DFT results

crystal; system; theory; remark; adsorption energy prior to reaction, negative for binding [eV]; reaction energy with both reactants and products at infinite separation [eV]; reaction energy at the most stable site found, from separated reactants to separated products [eV]; energy of the adsorbed products relative to the separated reactants, before desorption [eV]; desorption energy of the volatile product [eV]
amorphous SiO2 surface with an OH density of 4.1 nm⁻²; reaction O-H* + SiMe3(OEt) → O-SiMe2(OEt)* + CH4 (first ligand exchange), 1.45 nm² cell; r2SCAN+rVV10; "not checked against measurements; one patch of a glass that a learned potential made"; -1.06; -1.68; -2.19; -1.82; 0.14